When a (11-20)-oriented surface of discandium carbide in P-3m1, #164 (d<sub>slab</sub> = 9.9 Å) is calculated with HSEsol, the work function is 3.03 eV.

We ran hybrid DFT (HSE06) on a (11-20)-oriented surface of Y<sub>3</sub>Ca in P-6m2, #187 (d<sub>slab</sub> = 7.2 Å) and found that its work function is 2.84 eV.

When the (010) surface of HfZr2N in Immm (4.4 Å film) is calculated with DFT-LDA, the work function is 2.97 eV.

We ran hybrid DFT (HSE06) on a (100)-oriented surface of Al<sub>2</sub>GaCu<sub>8</sub> in P-1, #2 (d<sub>slab</sub> = 10.6 Å) and found that its work function is 4.41 eV.

When a (101)-oriented surface of IrRu<sub>2</sub>Hf<sub>3</sub> in P4/mmm, #123 (d<sub>slab</sub> = 9.2 Å) is calculated with hybrid DFT (HSE06), the work function is 3.40 eV.

We ran DFT (PBEsol) on a (010)-oriented slab of NiHf<sub>2</sub>GeSi (~8 Å thick, indexed on the ordered crystal's axes, outermost Ge replaced by Pd) and found that its work function is 4.31 eV.

When a (111)-oriented surface of L12 Ir<sub>3</sub>Ti (d<sub>slab</sub> = 8.9 Å) is calculated with optB88-vdW, the work function is 5.27 eV.

We ran DFT (PBEsol) on a (10-10)-oriented surface of CaSr<sub>4</sub>Ba<sub>7</sub> in P-3m1, #164 (d<sub>slab</sub> = 5.8 Å) and found that its work function is 2.46 eV.

When a (100)-oriented slab of ZnPt<sub>2</sub>SrGe (~9 Å thick, indexed on the ordered crystal's axes, outermost Pt replaced by Ni) is calculated with DFT (PBEsol), the work function is 3.53 eV.

We ran r2SCAN+D3(BJ) on a sheet of TaSn3S6Se2 in Pm (1 layer) (remark: doubtful) and found that its work function is 5.43 eV.

We ran rev-vdW-DF2 on a (100)-oriented slab of Au<sub>8</sub>Pd<sub>2</sub>Y (around 7 Å in thickness, indices relative to the ordered structure's axes) and found that its work function is 5.06 eV.

We ran DFT (PBEsol) on the (110) surface of Mn in Pm-3n (8.5 Å film) (remark: doubtful) and found that its work function is 4.45 eV. Experimentally, Mn (I-43m) has a work function of 3.91 eV (thermionic).

We ran DFT (r2SCAN) on a (001)-oriented surface of Au<sub>4</sub>Sc in I4/m, #87 (d<sub>slab</sub> = 4.0 Å) and found that its work function is 4.50 eV.

We ran DFT (r2SCAN) on a (100)-oriented surface of Ti<sub>2</sub>HfC in Cmmm, #65 (d<sub>slab</sub> = 11.4 Å) and found that its work function is 4.06 eV.

When a (010)-oriented surface of CuP<sub>4</sub> in P2<sub>1</sub>/c, #14 (d<sub>slab</sub> = 4.8 Å) is calculated with hybrid DFT (HSE06), the work function is 5.06 eV.

When the (110) surface of Cr2CoGe in F-43m (4.0 Å film) is calculated with DFT (PBEsol) (remark: doubtful), the work function is 4.48 eV.

We ran hybrid DFT (HSE06) on a (0001)-oriented surface of Rh<sub>3</sub>Ta in P6<sub>3</sub>/mmc, #194 (d<sub>slab</sub> = 19.9 Å) and found that its work function is 4.75 eV.

When a (100)-oriented surface of ZrScSi in P4/nmm, #129 (d<sub>slab</sub> = 4.0 Å) is calculated with r2SCAN+rVV10, the work function is 3.22 eV.

We ran DFT (r2SCAN) on a (110)-oriented surface of Pd<sub>4</sub>Mn in I4/m, #87 (d<sub>slab</sub> = 8.6 Å) (remark: not the ground state) and found that its work function is 4.77 eV.

When a (11-20)-oriented surface of ordered Hf<sub>2</sub>In<sub>0.5</sub>Ga<sub>0.5</sub>N in P-6m2, #187 (d<sub>slab</sub> = 6.4 Å) is calculated with optB88-vdW, the work function is 3.60 eV.

When the (101) surface of La2Sc4Ge3O2 in I4/mmm (8.4 Å film) is calculated with DFT (PBEsol), the work function is 2.64 eV.

When a (100)-oriented surface of Cu<sub>2</sub>PdSc<sub>2</sub> in I4/mmm, #139 (d<sub>slab</sub> = 9.9 Å) is calculated with DFT (PBEsol), the work function is 3.79 eV.

When a (100)-oriented surface of AlZn<sub>2</sub>Pd<sub>5</sub> in I4/mmm, #139 (d<sub>slab</sub> = 6.0 Å) is calculated with DFT (r2SCAN), the work function is 4.63 eV.

We ran DFT (r2SCAN) on a (111)-oriented surface of In<sub>2</sub>Mg<sub>6</sub>N in Fm-3m, #225 (d<sub>slab</sub> = 15.3 Å) and found that its work function is 3.95 eV.